[r2SCAN] MgScAl6 (No. 123), (001) biaxial strain, ε = -1%: DOS near EF (about ±0.2 eV) = 0.339 states/eV per atom, strain energy = 2.077 meV per atom, mean in-plane stress σ∥ (positive = tensile) = -1.991 GPa
[PET-OMat-S (machine-learned potential)] Fe3Ni5 (R-3m), +1.6% biaxial strain in the (0001) plane: strain energy = 6.361 meV per atom, mean in-plane stress σ∥ (positive = tensile) = 5.493 GPa